{"compound": "interface between Cu3Au(111) and C(110) (diamond structure)", "method": "r2SCAN+rVV10", "film–substrate separation [Å]": 1.90}
{"compound": "Fm-3m HfO2(110)/Im-3m Mo(110) interface", "method": "r2SCAN+rVV10", "remark": "this method missed its lab check", "normal component of the film's electronic dielectric tensor": 4.93}
{"compound": "HfNi2Ga/AlGaN2(000-1) metal-semiconductor junction", "method": "r²SCAN", "interfacial energy σ [J m-2]": 0.46}
{"compound": "CaSi2 on ZnO(0001)", "method": "r²SCAN", "interfacial energy σ [J m-2]": -4.06}
{"compound": "AuPb2 on ZnO(0001)", "method": "r²SCAN", "interfacial energy σ [J m-2]": 0.95}
{"compound": "NbNi deposited on a-ZrO2", "method": "r2SCAN with HSE06 band edges", "remark": "a learned potential made the glass; doubtful", "hole Schottky barrier [eV]": 3.897}
{"compound": "Al3Ag on amorphous SiO2", "method": "r²SCAN", "remark": "a learned potential made the glass", "WF_eff [eV]": 3.910, "vacuum work function of the separated metal slab [eV]": 4.186, "unrelaxed work of separation [J m-2]": 0.533}
{"compound": "a-Ga0.6Al0.4O1.5 gate dielectric on ML MoTe2", "method": "r2SCAN with hybrid band edges", "remark": "a learned potential made the glass; this method failed its lab check", "electron barrier height [eV]": 0.265, "hole barrier height [eV]": 3.745}
{"compound": "Pm-3m YPd3(110)/Pnma LaLuO3(100) interface", "method": "r2SCAN+rVV10", "remark": "this method failed a lab check: work of separation", "interfacial work of separation [J m-2]": 2.22}
{"compound": "P-3m1 Ta2C(01-11)/Pm-3m Mg3NF3(100) interface", "method": "r2SCAN+rVV10", "minimum atom–atom distance between film and substrate [Å]": 2.06, "interfacial dipole [eV]": 1.67}
{"compound": "P6_3/mmc PdTe(10-10)/Fm-3m Co2FeAl(110) interface", "method": "r2SCAN+rVV10", "interfacial work of separation [J m-2]": 2.31, "minimum atom–atom distance between film and substrate [Å]": 2.42, "ΔΦ (PdTe relative to Co2FeAl) [eV]": 0.13}
{"compound": "Fdd2 Y3Ge5(010)/P4_2/mnm TiO2(100) interface", "method": "r2SCAN+rVV10", "remark": "this method failed a lab check: work of separation", "interfacial work of separation [J m-2]": 1.31}
{"compound": "P42/mnm TaO2(110) on R-3m KSmS2(0001)", "method": "r2SCAN+rVV10", "remark": "this method failed a lab check: work of separation", "interfacial work of separation [J m-2]": 0.40}
{"compound": "ErH2/InGaAs2(001) metal-semiconductor junction", "method": "r2SCAN with HSE06 band edges", "remark": "this method failed its lab check; 4f levels left out", "electron Schottky barrier [eV]": -0.38, "hole Schottky barrier [eV]": 0.90}
{"compound": "WSeTe on Mo0.5W0.5Se2", "method": "r2SCAN+rVV10 with HSE06 band edges", "remark": "this method failed a lab check: barrier for holes", "valence band discontinuity ΔEv (positive if higher in Mo0.5W0.5Se2) [eV]": -0.718}
{"compound": "Fd-3m TiW(110) [bcc (110)]/R-3c LaAlO3(10-14) interface", "method": "r2SCAN+rVV10", "remark": "this method failed a lab check: work of separation", "interfacial work of separation [J m-2]": 2.04}